Relaxed structures from a DFT study of Zn on Ge's site in Ge4Se3S (P-1)

They can include metastable forms and reference structures, such as a clean host or a free molecule. Learned potentials proposed many of the starting structures, and made any amorphous part.

A periodic cell (Ge31S8Se24Zn, charge -1, net moment 1 μB), relaxed in HSE06:
64
Lattice="-11.7588 0.0165 -0.0215 3.5389 -2.9523 -10.8487 -3.7098 -11.5476 0.0072" pbc="T T T"
Ge -11.754 -13.396 -9.53
Ge -5.887 -13.444 -9.523
Ge -6.948 -7.673 -9.514
Ge -9.338 -10.587 -9.432
Ge -3.436 -10.617 -9.364
Ge -1.02 -7.707 -9.411
Ge -4.51 -4.817 -9.433
Ge 1.377 -4.797 -9.413
Se -8.378 -13.833 -9.21
Se -2.492 -13.814 -9.2
Se -5.976 -10.92 -9.228
Se -3.53 -8.07 -9.191
Se -9.442 -8.043 -9.203
Se -1.137 -5.156 -9.213
Se -7.02 -5.147 -9.208
Se -0.051 -10.943 -9.101
S -8.846 -10.94 -7.07
S -4.042 -5.189 -7.074
S -9.929 -5.144 -7.071
S -3.113 -10.959 -7.01
Se -6.506 -8.019 -7.021
Se -7.609 -2.229 -7.021
Se -1.759 -2.246 -7.028
Se -0.622 -7.971 -6.918
Ge -8.803 -13.338 -6.712
Ge -2.972 -13.32 -6.714
Ge -6.464 -10.565 -6.739
Zn -0.779 -10.485 -6.667
Ge -9.894 -7.551 -6.71
Ge -3.991 -7.596 -6.72
Ge -7.554 -4.756 -6.711
Ge -1.665 -4.787 -6.733
Ge -12.604 -12.587 -4.369
Ge -10.252 -9.744 -4.184
Ge -11.257 -3.959 -4.156
Ge -4.388 -9.714 -4.097
Ge -7.901 -6.923 -4.125
Ge -2.022 -6.913 -4.124
Ge -5.423 -3.961 -4.109
Ge -3.105 -1.151 -4.128
Se -10.137 -12.263 -3.85
S -8.897 -3.581 -3.86
Se -4.309 -12.261 -3.818
S -7.84 -9.328 -3.796
S -2.014 -9.302 -3.752
Se -11.253 -6.5 -3.828
Se -5.379 -6.496 -3.805
S -3.045 -3.555 -3.764
Se -9.42 -0.632 -1.792
Se -10.777 -9.368 -1.672
Se -11.809 -3.574 -1.665
Se -4.887 -9.358 -1.607
Se -8.338 -6.454 -1.632
Se -2.454 -6.439 -1.62
Se -5.963 -3.584 -1.642
Se -3.562 -0.666 -1.638
Ge -8.498 -3.906 -1.507
Ge -13.291 -9.687 -1.415
Ge -7.417 -9.675 -1.435
Ge -2.571 -3.91 -1.403
Ge -10.832 -6.846 -1.33
Ge -4.947 -6.829 -1.298
Ge -6.056 -1.058 -1.341
Ge -0.116 -1.06 -1.342

A periodic cell (Ge31S8Se24Zn, charge -2), relaxed in HSE06:
64
Lattice="-11.7588 0.0165 -0.0215 3.5389 -2.9523 -10.8487 -3.7098 -11.5476 0.0072" pbc="T T T"
Ge -11.783 -13.301 -9.559
Ge -5.9 -13.434 -9.519
Ge -6.962 -7.647 -9.518
Ge -9.382 -10.568 -9.411
Ge -1.017 -7.691 -9.421
Ge -4.533 -4.796 -9.43
Ge 1.382 -4.757 -9.413
Ge -3.421 -10.604 -9.342
Se -8.398 -13.812 -9.2
Se -2.504 -13.774 -9.199
Se -5.977 -10.921 -9.215
Se -3.529 -8.052 -9.194
Se -9.452 -8.022 -9.184
Se -7.029 -5.125 -9.158
Se -1.132 -5.13 -9.221
Se -0.072 -10.891 -9.01
S -4.03 -5.184 -7.076
S -9.952 -5.111 -7.056
S -8.835 -10.928 -7.025
S -3.114 -10.911 -7
Se -6.492 -8.012 -7.025
Se -7.607 -2.213 -7.001
Se -1.775 -2.232 -7.029
Se -0.641 -7.921 -6.933
Ge -8.778 -13.334 -6.683
Ge -2.996 -13.262 -6.707
Ge -6.434 -10.551 -6.714
Ge -3.977 -7.59 -6.72
Ge -9.922 -7.511 -6.689
Ge -1.65 -4.781 -6.734
Ge -7.588 -4.742 -6.627
Zn -0.714 -10.422 -6.366
Ge -12.434 -12.511 -4.751
Ge -10.308 -9.954 -4.492
Ge -11.192 -4.021 -4.152
Ge -7.862 -7.01 -4.091
Ge -2.074 -6.875 -4.063
Ge -5.417 -3.975 -4.093
Ge -3.124 -1.116 -4.095
Ge -4.491 -9.657 -4.027
Se -10.07 -12.351 -3.929
S -8.867 -3.833 -3.871
Se -4.352 -12.216 -3.8
S -7.679 -9.371 -3.812
Se -11.292 -6.548 -3.832
Se -5.346 -6.497 -3.777
S -3.05 -3.534 -3.754
S -2.107 -9.241 -3.72
Se -10.788 -9.464 -1.853
Se -9.419 -0.629 -1.894
Se -11.796 -3.566 -1.665
Se -8.311 -6.585 -1.593
Se -2.453 -6.398 -1.565
Ge -8.53 -4.019 -1.567
Se -5.989 -3.6 -1.644
Se -3.602 -0.67 -1.617
Ge -7.449 -9.647 -1.476
Se -4.89 -9.334 -1.52
Ge -13.264 -9.735 -1.42
Ge -10.814 -6.985 -1.367
Ge -2.557 -3.865 -1.4
Ge -6.106 -1.06 -1.368
Ge -4.946 -6.804 -1.26
Ge -0.061 -1.048 -1.348

A periodic cell (Ge31S8Se24Zn), relaxed in DD-RSH-CAM with forces of up to 0.10 eV/Å left:
64
Lattice="-11.7588 0.0165 -0.0215 3.5389 -2.9523 -10.8487 -3.7098 -11.5476 0.0072" pbc="T T T"
Ge -11.734 -13.504 -9.584
Ge -5.895 -13.423 -9.52
Ge -9.235 -10.568 -9.468
Ge -6.946 -7.645 -9.524
Ge -1.061 -7.613 -9.489
Se 0.016 -10.99 -9.406
Ge -3.518 -10.596 -9.421
Ge -4.517 -4.795 -9.427
Ge 1.363 -4.808 -9.428
Se -8.38 -13.806 -9.201
Se -2.481 -13.826 -9.22
Se -6.018 -10.885 -9.198
Se -9.44 -8.035 -9.237
Se -3.558 -8.048 -9.192
Se -7.035 -5.118 -9.198
Se -1.17 -5.102 -9.202
Zn -0.962 -10.267 -7.313
S -8.906 -10.909 -7.077
S -4.075 -5.154 -7.054
S -9.937 -5.147 -7.076
Se -7.635 -2.158 -7.07
S -3.127 -10.989 -7.022
Se -6.536 -7.97 -7.009
Se -1.75 -2.218 -7.02
Se -0.601 -7.908 -6.945
Ge -2.936 -13.37 -6.709
Ge -8.835 -13.309 -6.699
Ge -6.528 -10.514 -6.691
Ge -9.839 -7.555 -6.726
Ge -4.017 -7.556 -6.692
Ge -7.575 -4.704 -6.708
Ge -1.7 -4.746 -6.705
Ge -1.998 -6.963 -4.164
Ge -4.338 -9.761 -4.145
Ge -10.221 -9.695 -4.099
Ge -7.893 -6.92 -4.141
Ge -11.307 -3.961 -4.139
Ge -5.434 -3.963 -4.128
Ge -3.113 -1.165 -4.144
Ge -9.018 -1.15 -4.124
Se -10.19 -12.263 -3.829
Se -4.303 -12.303 -3.819
S -1.96 -9.365 -3.777
S -7.845 -9.328 -3.788
Se -11.239 -6.503 -3.834
Se -5.374 -6.505 -3.837
S -3.055 -3.569 -3.792
S -8.928 -3.545 -3.797
Se -4.87 -9.387 -1.661
Se -2.443 -6.469 -1.662
Se -10.76 -9.354 -1.62
Se -8.333 -6.45 -1.632
Se -11.841 -3.587 -1.647
Se -5.962 -3.58 -1.635
Se -9.437 -0.681 -1.631
Se -3.552 -0.686 -1.64
Ge -13.289 -9.687 -1.43
Ge -7.388 -9.703 -1.416
Ge -8.479 -3.916 -1.417
Ge -2.602 -3.943 -1.418
Ge -4.935 -6.856 -1.323
Ge -10.833 -6.82 -1.323
Ge -0.178 -1.076 -1.312
Ge -6.051 -1.05 -1.335

A periodic cell (Ge31S8Se24Zn, charge -1, net moment 1 μB), relaxed in DD-RSH-CAM:
64
Lattice="-11.7588 0.0165 -0.0215 3.5389 -2.9523 -10.8487 -3.7098 -11.5476 0.0072" pbc="T T T"
Ge -11.755 -13.397 -9.544
Ge -5.888 -13.444 -9.534
Ge -6.948 -7.672 -9.526
Ge -9.334 -10.587 -9.439
Ge -3.438 -10.618 -9.37
Ge -1.021 -7.705 -9.424
Ge -4.507 -4.82 -9.437
Ge 1.379 -4.801 -9.418
Se -8.381 -13.833 -9.209
Se -2.495 -13.814 -9.201
Se -5.981 -10.917 -9.229
Se -3.533 -8.069 -9.191
Se -9.444 -8.042 -9.204
Se -1.139 -5.151 -9.216
Se -7.021 -5.143 -9.211
Se -0.052 -10.94 -9.114
S -8.851 -10.938 -7.068
S -4.044 -5.188 -7.069
S -9.929 -5.142 -7.066
S -3.122 -10.958 -7.008
Se -6.51 -8.015 -7.021
Se -7.612 -2.223 -7.021
Se -1.764 -2.244 -7.027
Se -0.624 -7.957 -6.921
Ge -8.803 -13.336 -6.699
Ge -2.974 -13.319 -6.704
Ge -6.466 -10.564 -6.729
Ge -3.992 -7.594 -6.709
Ge -9.892 -7.548 -6.699
Ge -7.554 -4.753 -6.701
Ge -1.665 -4.787 -6.724
Zn -0.769 -10.49 -6.647
Ge -12.604 -12.595 -4.367
Ge -10.252 -9.747 -4.188
Ge -11.256 -3.959 -4.164
Ge -4.389 -9.714 -4.106
Ge -7.902 -6.925 -4.137
Ge -2.021 -6.914 -4.137
Ge -5.421 -3.961 -4.117
Ge -3.105 -1.153 -4.139
S -8.893 -3.582 -3.864
Se -10.133 -12.269 -3.845
Se -4.306 -12.265 -3.818
S -7.839 -9.331 -3.802
S -2.012 -9.305 -3.76
Se -11.248 -6.502 -3.828
Se -5.376 -6.5 -3.806
S -3.043 -3.556 -3.768
Se -9.416 -0.633 -1.789
Se -10.776 -9.372 -1.669
Se -11.808 -3.577 -1.663
Se -4.884 -9.361 -1.606
Se -8.334 -6.456 -1.631
Se -2.451 -6.441 -1.622
Se -5.961 -3.588 -1.64
Se -3.556 -0.667 -1.637
Ge -8.499 -3.906 -1.503
Ge -13.295 -9.683 -1.412
Ge -7.419 -9.673 -1.433
Ge -2.574 -3.908 -1.399
Ge -10.83 -6.846 -1.319
Ge -4.947 -6.828 -1.288
Ge -6.052 -1.06 -1.326
Ge -0.115 -1.06 -1.332

A periodic cell (Ge31S8Se24Zn, charge -2), relaxed in DD-RSH-CAM:
64
Lattice="-11.7588 0.0165 -0.0215 3.5389 -2.9523 -10.8487 -3.7098 -11.5476 0.0072" pbc="T T T"
Ge -11.785 -13.305 -9.577
Ge -5.901 -13.434 -9.531
Ge -6.964 -7.648 -9.531
Ge -9.377 -10.568 -9.418
Ge -3.426 -10.605 -9.351
Ge -1.021 -7.684 -9.436
Ge -4.53 -4.797 -9.433
Ge 1.384 -4.761 -9.417
Se -8.402 -13.811 -9.2
Se -2.507 -13.775 -9.199
Se -5.984 -10.919 -9.22
Se -9.455 -8.021 -9.184
Se -3.533 -8.05 -9.195
Se -7.03 -5.124 -9.159
Se -1.135 -5.122 -9.226
Se -0.074 -10.888 -9.03
S -4.031 -5.184 -7.071
S -9.951 -5.108 -7.051
S -8.838 -10.928 -7.021
S -3.133 -10.909 -7.004
Se -6.495 -8.005 -7.027
Se -7.609 -2.207 -6.999
Se -1.78 -2.23 -7.029
Se -0.645 -7.899 -6.941
Ge -8.776 -13.334 -6.67
Ge -2.999 -13.26 -6.697
Ge -6.435 -10.548 -6.707
Ge -3.976 -7.589 -6.71
Ge -9.922 -7.506 -6.677
Ge -1.65 -4.781 -6.725
Ge -7.587 -4.739 -6.618
Zn -0.723 -10.415 -6.37
Ge -12.432 -12.54 -4.737
Ge -10.295 -9.956 -4.487
Ge -11.192 -4.023 -4.162
Ge -7.863 -7.011 -4.102
Ge -2.075 -6.877 -4.075
Ge -5.416 -3.975 -4.102
Ge -3.124 -1.117 -4.104
Ge -4.492 -9.658 -4.036
Se -10.064 -12.359 -3.92
S -8.863 -3.833 -3.873
Se -4.348 -12.22 -3.799
S -7.675 -9.373 -3.815
Se -11.288 -6.551 -3.832
Se -5.344 -6.501 -3.779
S -3.048 -3.534 -3.759
S -2.104 -9.245 -3.728
Se -9.414 -0.633 -1.884
Se -10.784 -9.466 -1.844
Se -11.795 -3.567 -1.664
Se -8.305 -6.587 -1.592
Se -2.45 -6.399 -1.568
Ge -8.529 -4.019 -1.561
Se -5.987 -3.604 -1.642
Se -3.594 -0.671 -1.614
Ge -7.449 -9.645 -1.471
Se -4.887 -9.336 -1.519
Ge -13.266 -9.733 -1.417
Ge -10.811 -6.983 -1.354
Ge -2.56 -3.863 -1.396
Ge -6.101 -1.061 -1.35
Ge -0.061 -1.049 -1.336
Ge -4.945 -6.802 -1.249
